Within HSE06 hybrid DFT, SrSeO4 [Cmcm, no. 63] is found to have a calculated least direct gap of 6.33 eV and a calculated band gap with spin-orbit coupling of 5.98 eV.
Within r²SCAN+rVV10, RbSbCl6 [C2/c] is found to have a calculated least direct gap of 2.51 eV and a calculated band gap with spin-orbit coupling of 2.51 eV.
Within HSE06 hybrid DFT, CsRb2MgF5 [Immm, no. 71] is found to have a calculated least direct gap of 7.85 eV and a calculated band gap with spin-orbit coupling of 7.84 eV.
Within HSE06 hybrid DFT, ZnNi3(P2O7)2 [P2_1/c, no. 14] is found to have a calculated least direct gap of 5.32 eV.
Experiment gives Sr4Ta2O9 (cubic) a band gap of 4.81 eV (powder). Sr4Ta2O9 [P-3c1, no. 165] was studied in HSE06 hybrid DFT, where its calculated least direct gap equals 5.78 eV, its calculated band gap with spin-orbit coupling equals 5.78 eV and its calculated least direct gap with spin-orbit coupling equals 5.78 eV.
(H3O)NO3·2H2O [P212121] was studied in r²SCAN+rVV10, where its calculated least direct gap equals 4.26 eV.
Pb4CrSb3O13 [R3m, no. 160] was studied in HSE06 hybrid DFT, where its calculated least direct gap equals 1.94 eV and its calculated band gap with spin-orbit coupling equals 1.79 eV.
Pb3Zr2TiO9 [Cm, no. 8] was studied in HSE06 hybrid DFT, where its calculated least direct gap equals 4.10 eV, its calculated band gap with spin-orbit coupling equals 3.51 eV and its calculated least direct gap with spin-orbit coupling equals 3.81 eV.